Computed values

NiHf2S4 [C2/m] was studied in HSE, where its sizes of the largest moments within atomic spheres (Ni) equals 0.92 μB.

Within HSE, Mg3FeO4 [C2/m, #12] is found to have a sizes of the largest moments within atomic spheres (Fe) of 3.43 μB.

RbNaFe2I8 [P-3, #147] was studied in HSE, where its sizes of the largest moments within atomic spheres (Fe) equals 3.88 μB and its sizes of the largest moments within atomic spheres (I) equals 0.13 μB.

Rb2Co(SO4)2·6H2O Tutton's salt was studied in HSE, where its sizes of the largest moments within atomic spheres (Co) equals 2.65 μB.

Within HSE, Ni5SnS [P4/mmm, #123] is found to have a sizes of the largest moments within atomic spheres (Ni) of 0.33 μB.

MnGe(BO3)2 [R-3, #148] was studied in HSE, where its sizes of the largest moments within atomic spheres (Mn) equals 4.34 μB.

NiCl2·4H2O [P21/c] was studied in HSE, where its sizes of the largest moments within atomic spheres (Ni) equals 1.72 μB.

Nb2WSe4S2 [P3m1, #156] was studied in HSE, where its sizes of the largest moments within atomic spheres (Nb) equals 0.55 μB.

Within HSE, AgPb2MnCl8 [P2/m, #10] is found to have a sizes of the largest moments within atomic spheres (Mn) of 4.44 μB, a sizes of the largest moments within atomic spheres (Ag) of 0.34 μB and a sizes of the largest moments within atomic spheres (Cl) of 0.11 μB.

Li2PbVCl6 [R3, #146] was studied in HSE, where its sizes of the largest moments within atomic spheres (V) equals 2.51 μB.

Within HSE, FeGa2(PO4)3 [C2] is found to have a sizes of the largest moments within atomic spheres (Fe) of 3.90 μB and a sizes of the largest moments within atomic spheres (O) of 0.11 μB.

CsKRuO4 [P21/m, #11] was studied in HSE, where its sizes of the largest moments within atomic spheres (Ru) equals 0.83 μB and its sizes of the largest moments within atomic spheres (O) equals 0.18 μB.

Sr2Pb2HoCu3O8 [P4/mmm, #123] was studied in HSE (remark: 4f moments left out), where its sizes of the largest moments within atomic spheres (Cu) equals 0.67 μB.

Li2NiGaO4 [P2/m] was studied in HSE, where its sizes of the largest moments within atomic spheres (Ni) equals 0.87 μB.

cubic Ni3B7O13Cl boracite was studied in HSE, where its sizes of the largest moments within atomic spheres (Ni) equals 1.73 μB.

MgFe2PdO6 [R3, #146] was studied in HSE, where its sizes of the largest moments within atomic spheres (Fe) equals 3.97 μB and its sizes of the largest moments within atomic spheres (O) equals 0.17 μB.

Rb2UCl5 [Pnma] was studied in HSE, where its sizes of the largest moments within atomic spheres (U) equals 2.73 μB.

Within HSE, RbLiCoBr4 [P21/m, #11] is found to have a sizes of the largest moments within atomic spheres (Co) of 2.60 μB.

Ba2BiCoO5 [Cmc21, #36] was studied in HSE, where its sizes of the largest moments within atomic spheres (Co) equals 2.83 μB and its sizes of the largest moments within atomic spheres (O) equals 0.26 μB.

Within HSE, K2IrBr4F2 [C2/m] is found to have a sizes of the largest moments within atomic spheres (Ir) of 0.49 μB.

BiMnAlO5 [Pbam, #55] was studied in HSE, where its sizes of the largest moments within atomic spheres (Mn) equals 2.60 μB.

Sr2YMn2O7 [P21/m, #11] was studied in HSE, where its sizes of the largest moments within atomic spheres (Mn) equals 3.12 μB.

Within HSE, LiBiCu2O4 [P4/nmm, #129] is found to have a sizes of the largest moments within atomic spheres (Cu) of 0.70 μB and a sizes of the largest moments within atomic spheres (O) of 0.12 μB.

BiVO3F [P21/c, #14] was studied in HSE, where its sizes of the largest moments within atomic spheres (V) equals 0.73 μB.

Within HSE, Ba6Ga2I3Br [C2/m, #12] is found to have a sizes of the largest moments within atomic spheres (Ga) of 0.42 μB.

Within HSE, Cu(NO3)2 [P-1, #2] is found to have a sizes of the largest moments within atomic spheres (Cu) of 0.77 μB.

Ba3AgFe2O9 [P-3m1, #164] was studied in HSE, where its sizes of the largest moments within atomic spheres (Fe) equals 3.44 μB and its sizes of the largest moments within atomic spheres (O) equals 0.14 μB.

CsRb2As2 [C2/m, #12] was studied in HSE, where its sizes of the largest moments within atomic spheres (As) equals 0.15 μB.

LiTl2MoF6 [Fm-3m] was studied in HSE, where its sizes of the largest moments within atomic spheres (Mo) equals 1.75 μB.

Within HSE, Sr2MnScO6 [Fm-3m, #225] is found to have a sizes of the largest moments within atomic spheres (Mn) of 2.51 μB and a sizes of the largest moments within atomic spheres (O) of 0.19 μB.

YNiPuO6 [P-31c] was studied in HSE, where its sizes of the largest moments within atomic spheres (Ni) equals 1.70 μB, its sizes of the largest moments within atomic spheres (Pu) equals 1.35 μB and its sizes of the largest moments within atomic spheres (O) equals 0.14 μB.

BaFe2(P2O7)2 [P-1, #2] was studied in HSE, where its sizes of the largest moments within atomic spheres (Fe) equals 4.10 μB.